We ran r²SCAN on BaCaAu4Si4 [Cmmm] and found that its near-Fermi-level density of states (DOS, window half-width ≈ 0.4 eV) is 0.324 states/eV per atom, its frequency of the highest optical mode at Γ in the computed cell is 390.2 cm-1 and its energy relative to the composition-weighted average of CaAu2Si2 and BaAu2Si2 in their I4/mmm forms is 15.45 meV per atom.

We ran GGA-PBEsol on Ag2In2GeO6 [C2/m] (remark: doubtful) and found that its mean clamped-ion dielectric constant is 4.567 and its n_avg (long-wavelength limit, mean over directions) is 2.137.

We ran HISS on ZrCuAl5 [P4/mmm] and found that its computed electronic band gap is 0.00 eV.

We ran DFT-LDA on Cd4MgZnSe5Te [Cm] (remark: doubtful: it includes the strain energy of another functional's geometry) and found that its energy relative to the composition-weighted average of Cd4Zn2Se5Te and Cd4Mg2Se5Te in their Cm forms is 10.05 meV per atom.

When ordered Mg0.75Hg0.25Te [P-43m] (at 2 GPa) is calculated with GGA-PBEsol (remark: without LO-TO splitting), the top zone-centre optical mode is 280 cm-1.

We ran GGA-PBEsol on BeZn2CdSe4 [P-42m] (remark: without LO-TO splitting) and found that its top zone-centre optical mode is 449 cm-1.

When InAl3P3Sb [P3m1] is calculated with MACE-MPA-0 (machine-learned potential), the enthalpy of formation is -0.35 eV/atom.

We ran DFT-LDA on Sr4TeS3 [Pm-3m] (remark: doubtful: it includes the strain energy of another functional's geometry) and found that its energy relative to the composition-weighted average of SrS and SrTe in their Fm-3m forms is 86.64 meV per atom.

When Ga2Al2BP5 [R3m] is calculated with HSE, the computed electronic band gap is 1.62 eV.

We ran r²SCAN on TiNiAl2 [P4/mmm] and found that its ρλ figure of merit for basal-plane transport is 13.15 10⁻¹⁶ Ω m² and its ρλ along the c-axis is 13.90 10⁻¹⁶ Ω m².

We ran r²SCAN on AgAlSeTe [Cc] and found that its V/N is 27.6 Å³ per atom.

When HgIn4P4S [R3m] is calculated with optB88-vdW, the V/N is 26.8 Å³ per atom.

When BaSrNiGa [R3m] (at 2 GPa) is calculated with PET-MAD-S 1.6 (machine-learned potential), the V/N is 31.2 Å³ per atom.

When ZrRhAu2 [P4/mmm] is calculated with PET-OMat-S (machine-learned potential), the lowest Γ-point phonon frequency excluding acoustic modes (imaginary reported as negative) is 69.13 cm-1.

We ran GGA-PBEsol on Sc2Ni2Si [Immm] and found that its near-Fermi-level density of states (DOS, window half-width ≈ 0.2 eV) is 0.801 states/eV per atom, its G_VRH is 47.72 GPa, its VRH Young's modulus is 127.8 GPa, its intraband plasma frequency ωp (isotropic average) is 4.274 eV, its direction-averaged ρλ is 10.42 10⁻¹⁶ Ω m² and its Poisson's ratio from the Hill-averaged bulk and shear moduli is 0.339.

When BaNi2Ti2O7 [I4/mmm] is calculated with HISS (remark: not the ground state), the net magnetization is 0.33 μ_B/atom.

When ZrTeS4 [P2/m] is calculated with HSE06+D3(BJ), the enthalpy of formation is -0.93 eV/atom.

We ran HSE on Zr4Si2CN [P-3m1] and found that its lowest Γ-point phonon frequency excluding acoustic modes (imaginary reported as negative) is 88.33 cm-1.

When In5Sb3Se3 [Pmm2] is calculated with DFT-LDA, the enthalpy of formation is -0.23 eV/atom.

When Y3RhAl3Sn2 [P-62m] is calculated with MS2, the enthalpy of formation is -0.81 eV/atom.

We ran GGA-PBEsol on CaBi2SnO6 [R3] (+0.5% uniaxial strain along [11-20]) and found that its V/N is 14.7 Å³ per atom.

When In2Ga3P3TeSe2 [Pmm2] is calculated with MS0, the enthalpy of formation is -0.41 eV/atom.

When Mg4SnC2Sb [P-6m2] is calculated with r2SCAN+SOC, the V/N is 18.1 Å³ per atom.

When ordered Mg0.75Hg0.25S [P-43m] (+3% biaxial strain in the (110) plane) is calculated with GGA-PBEsol, the V/N is 23.9 Å³ per atom.